First-principles data

Crystal	System	Theory	Remark	Result
Mo(110) (clean surface)	Si(NCO)4 adsorbed, 1.12 nm² periodic slab model	r2SCAN+rVV10	-	change in the cell's dipole moment on adsorption (positive if its positive end points outward) -0.26 e Å; change in work function upon adsorption 0.37 eV; zero-point correction to the adsorption energy, ΔE_ZPE -0.13 eV; harmonic adsorption entropy at 250 °C and 1 bar -311 J/(mol K)
pristine TiN(100)	tetrakis(dimethylamido)molybdenum adsorbed, 1.16 nm² periodic slab model	r2SCAN+rVV10	crowded by its periodic images	change in the cell's dipole moment on adsorption (positive if its positive end points outward) -0.11 e Å; change in work function upon adsorption 0.13 eV; zero-point correction to the adsorption energy, ΔE_ZPE 0.11 eV; harmonic adsorption entropy at 250 °C and 1 bar -276 J/(mol K)
amorphous TiO2 with 4.1 OH per nm², carrying the product of O-H* + Ru(EtCp)2 → O-Ru(EtCp)* + EtCpH	H2 adsorbed, 1.46 nm² cell	r2SCAN+rVV10	includes a rearrangement of the surface; one patch of a glass that a learned potential made; the adsorbed molecule has a nearly broken bond	change in the cell's dipole moment on adsorption (positive if its positive end points outward) 0.06 e Å; zero-point correction to the adsorption energy, ΔE_ZPE 0.16 eV; harmonic adsorption entropy at 250 °C and 1 bar -126 J/(mol K)
amorphous MoO3 with 4.1 OH per nm² (a model of molybdenum's native oxide)	HfI4 adsorbed, 1.46 nm² cell	r2SCAN+rVV10	includes a rearrangement of the surface; one patch of a glass that a learned potential made	change in the cell's dipole moment on adsorption (positive if its positive end points outward) -0.59 e Å; zero-point correction to the adsorption energy, ΔE_ZPE 0.01 eV; harmonic adsorption entropy at 250 °C and 1 bar -200 J/(mol K)
Cu(111) (clean surface)	H2 adsorbed on a full inhibitor layer of methanethiol (bound by MeSH → CH3S* + ½ H2; 6.1 per nm²), 1.48 nm² periodic slab model	r2SCAN+rVV10	-	change in the cell's dipole moment on adsorption (positive if its positive end points outward) -0.01 e Å; change in work function upon adsorption 0.01 eV; zero-point correction to the adsorption energy, ΔE_ZPE 0.05 eV; harmonic adsorption entropy at 250 °C and 1 bar -71 J/(mol K)
bare W(110)	dicarbonyl(methylcyclopentadienyl)(nitrosyl)molybdenum adsorbed, 1.13 nm² cell	r2SCAN+rVV10	the adsorbed molecule has a nearly broken bond	change in the cell's dipole moment on adsorption (positive if its positive end points outward) 0.56 e Å; change in work function upon adsorption -0.90 eV; zero-point correction to the adsorption energy, ΔE_ZPE -0.07 eV; harmonic adsorption entropy at 250 °C and 1 bar -263 J/(mol K)
AlN(0001) with a mixed 3:1 NH2:NH3 termination, one group on every top Al atom	tetrakis(tert-butoxo)hafnium adsorbed, 1.00 nm² periodic slab model	r2SCAN+rVV10	crowded by its periodic images; the polar slab has an unscreened field	change in the cell's dipole moment on adsorption (positive if its positive end points outward) -0.06 e Å; zero-point correction to the adsorption energy, ΔE_ZPE 0.03 eV; harmonic adsorption entropy at 250 °C and 1 bar -221 J/(mol K)
amorphous HfO2 with 6.7 OH/nm²	iodoethane adsorbed, 1.19 nm² periodic slab model	r2SCAN+rVV10	one patch of a glass that a learned potential made	change in the cell's dipole moment on adsorption (positive if its positive end points outward) 0.09 e Å; zero-point correction to the adsorption energy, ΔE_ZPE 0.02 eV; harmonic adsorption entropy at 250 °C and 1 bar -157 J/(mol K)
amorphous SiO2 with 4.1 OH/nm²	methoxytrimethylsilane adsorbed, 1.45 nm² periodic slab model	r2SCAN+rVV10	one patch of a glass that a learned potential made; the slab has a lower form	change in the cell's dipole moment on adsorption (positive if its positive end points outward) 0.06 e Å; zero-point correction to the adsorption energy, ΔE_ZPE 0.06 eV; harmonic adsorption entropy at 250 °C and 1 bar -192 J/(mol K)
Cu2O(100) with 5.6 bridging OH/nm² (model of native copper oxide)	aniline adsorbed, 1.43 nm² periodic slab model	r2SCAN+rVV10	-	change in the cell's dipole moment on adsorption (positive if its positive end points outward) 0.16 e Å; zero-point correction to the adsorption energy, ΔE_ZPE 0.05 eV; harmonic adsorption entropy at 250 °C and 1 bar -177 J/(mol K)
amorphous Ta2O5 (4.7 OH/nm²) after dissociative adsorption of MoCl5 to MoCl4* and Cl* (one surface O transferred to Mo in the relaxed product)	H2 adsorbed, 1.27 nm² periodic slab model	r2SCAN+rVV10	one patch of a glass that a learned potential made; the precursor's own reaction is doubtful; the reference surface relaxed to a lower form; the slab has a lower form	change in the cell's dipole moment on adsorption (positive if its positive end points outward) 0.06 e Å; zero-point correction to the adsorption energy, ΔE_ZPE 0.05 eV; harmonic adsorption entropy at 250 °C and 1 bar -70 J/(mol K)
amorphous Si3N4 with 4.3 NH2 and 4.3 NH per nm²	butanoic acid adsorbed, 1.16 nm² cell	r2SCAN+rVV10	one patch of a glass that a learned potential made; the slab has a lower form	change in the cell's dipole moment on adsorption (positive if its positive end points outward) -0.25 e Å; zero-point correction to the adsorption energy, ΔE_ZPE 0.04 eV; harmonic adsorption entropy at 250 °C and 1 bar -191 J/(mol K)
amorphous WO3 with 4.1 OH per nm² (a model of tungsten's native oxide)	Mo(CO)6 adsorbed, 1.46 nm² cell	r2SCAN+rVV10	one patch of a glass that a learned potential made	change in the cell's dipole moment on adsorption (positive if its positive end points outward) 0.15 e Å; zero-point correction to the adsorption energy, ΔE_ZPE 0.02 eV; harmonic adsorption entropy at 250 °C and 1 bar -168 J/(mol K)
amorphous Al2O3 with 7.2 OH/nm²	trimethylindium adsorbed, 1.11 nm² periodic slab model	r2SCAN+rVV10	includes a surface proton's move; one patch of a glass that a learned potential made; the slab has a lower form	change in the cell's dipole moment on adsorption (positive if its positive end points outward) -0.25 e Å; zero-point correction to the adsorption energy, ΔE_ZPE 0.08 eV; harmonic adsorption entropy at 250 °C and 1 bar -191 J/(mol K)
bare Si(100), with buckled dimers (p(2×2))	B2H6 adsorbed, 1.18 nm² cell	r2SCAN+rVV10	-	change in the cell's dipole moment on adsorption (positive if its positive end points outward) 0.25 e Å; zero-point correction to the adsorption energy, ΔE_ZPE 0.01 eV; harmonic adsorption entropy at 250 °C and 1 bar -134 J/(mol K)
amorphous Si2N2O (1.7 NH2/nm², 3.4 OH/nm², 3.4 NH/nm²)	Mo(CO)6 adsorbed, 1.18 nm² periodic slab model	r2SCAN+rVV10	one patch of a glass that a learned potential made; the slab has a lower form	change in the cell's dipole moment on adsorption (positive if its positive end points outward) -0.05 e Å; zero-point correction to the adsorption energy, ΔE_ZPE 0.02 eV; harmonic adsorption entropy at 250 °C and 1 bar -172 J/(mol K)